First-principles data

compound, symmetry, method, electron effective mass [m₀]
Ge8 S3 Se1 Te4, R-3m, HSE, 0.09
LaY3Pd4O10, Pm, r²SCAN, 1.41
GeSiS4, I-4, GLLB-SC, 1.00
CsTlCaBrI3, Imm2, HISS, 0.76